Formula  Symmetry  Case  Method  Remark  Result
L12 Ni3Sn  Pm-3m  Fe substituting for Ni, 1 in 24  DFT-PBEsol  -  substitution energy E_sub 0.69 eV
Sn2Si2Ge3  Cm  Ga substituting for Sn (site 2 of 4), 1 in 12  mBEEF  -  calculated ε(lowest unoccupied) − ε(highest occupied) 0.000 eV
tetragonal Co₃PtNi₂  I4₁/amd  (001) surface, d_slab = 15.8 Å  DFT-PBEsol  -  magnetization M 1.17 μB per atom
cubic TiNb₂Mo  Fm3̄m  (110) surface, d_slab = 11.3 Å  HISS  -  calculated band gap Eg 0.00 eV
tetragonal BaCu₂InS₄  I4̄2m  neutral indium-on-barium antisite defect, 32-atom host supercell  DFT (LDA)  doubtful: the average over energy may be far from the value at the Fermi level itself, and can even change the other way  DOS within ~0.4 eV of EF 0.351 states/eV per atom
rhombohedral Be₂Zn₃Se₅  R3m  (112̄0) surface, d_slab = 5.8 Å  sX-LDA  -  calculated band gap Eg 2.68 eV
AgAl6  R-3m  (11-20) surface, 7.2 Å film  TASK  -  workfunction 3.83 eV
tetragonal YGaAl₂  P4/mmm  neutral vacant aluminum site, 32-atom host supercell  DFT (r2SCAN)  -  DOS within ~0.4 eV of EF 0.313 states/eV per atom
tetragonal SrPd₄Si₂  P4₂/mnm  (001) surface, d_slab = 7.5 Å  DFT (r2SCAN)  -  workfunction 3.52 eV
orthorhombic TaMoSi  Pnma  (001) surface, d_slab = 8.0 Å  DFT-PBEsol  -  surface energy σ 2.64 J/m^2
VPt₃  -  (001) film, ~9 Å slab cut parallel to the {0001} planes of the hexagonal parent structure  PBEsol+DMFT  -  largest lasting magnetic moment of any d shell in the paramagnetic regime 0.729 μ_B; largest instantaneous d-shell magnetic moment 2.033 μ_B; effective mass enhancement 1.315
rhombohedral CaNi₄O₈  R3̄m  tellurium substitutional on nickel (site 1 of 2), substituted fraction x = 1/8  DFT-PBEsol  -  DOS within ~0.4 eV of EF 0.422 states/eV per atom; spin polarization around the Fermi energy 36.02 %; total spin moment per cell 5.764 μ_B; largest local spin magnetic moment μ_spin 1.514 μ_B
monoclinic Y₂ScWHf₃N₈  C2/m  -  DFT-PBEsol  -  ΔHf -1.68 eV per atom
Hg4Zn3Cd3S6Te4  Cm  -  SevenNet-0 (machine-learned potential)  -  speed of sound (shear waves, polycrystal) 1.341 km s⁻¹; Debye temperature from elastic wave velocities 148.1 K
Mg₃Y₃Ir₂Au  -  (10-10) film, thickness: approx. 13 Å, indexing: ordered cell  BLYP  -  DOS within ~0.2 eV of EF 0.611 states/eV per atom
monoclinic BaAg₂SnS₂Se₂  C2  iodine substitutional on selenium, substituted fraction x = 1/8  DFT (r2SCAN)  -  substitution energy E_sub 1.06 eV
orthorhombic TiIr₅  Cmmm  -  DFT-PBEsol  -  ΔHf -0.46 eV per atom
rhombohedral Pt₂CuZn  R3̄m  (112̄0) surface, d_slab = 8.3 Å  hybrid DFT (HSE06)  -  workfunction 4.77 eV
monoclinic In₅AlN₃As₃  Cm  -  DFT (r2SCAN)  -  a-axis lattice constant 14.57 Å; b lattice parameter 3.879 Å; c-axis lattice parameter 8.788 Å
tetragonal ordered Ta₀.₈Nb₀.₂Mo  P4/mmm  (110) surface, d_slab = 6.8 Å  HSEsol  doubtful  DOS within ~0.2 eV of EF 0.799 states/eV per atom
rhombohedral Li₂SrAg₂P₂  R3̄m  (101̄1) surface, d_slab = 11.0 Å  hybrid DFT (HSE06)  doubtful: it includes the strain energy of another functional's geometry  surface energy σ 1.04 J/m^2
hexagonal Al₃As₂Sb  P6₃mc  neutral vacant antimony site, 48-atom host supercell  DFT (r2SCAN)  -  average outward displacement of the defect's nearest neighbors -0.190 Å; max. displacement of host atoms 0.458 Å
Ta6W2SeSTe14  Pm  -  DFT (LDA)  doubtful: it includes the strain energy of another functional's geometry  ΔHf -0.27 eV per atom
tetragonal MgLaPt  P4/nmm  (100) surface, d_slab = 6.3 Å  DFT-PBEsol  -  workfunction 3.32 eV